1. α-cristobalite SiO2(101) with 4.9 single silanols per nm², band of the antisymmetric C-H stretch of CH3 bonded to N (the higher in wavenumber of 2 such; one mode per cell) at the reacting site after the step O-HfCl3* + MeNH2 → O-HfCl2(NHMe)* + HCl (earlier: HfCl4 binds at O-H and loses Cl as HCl), 1.6 nm² cell: rev-vdW-DF2 (remark: the product may have lower forms) average length of the bonds undergoing the stretching vibration 1.099 Å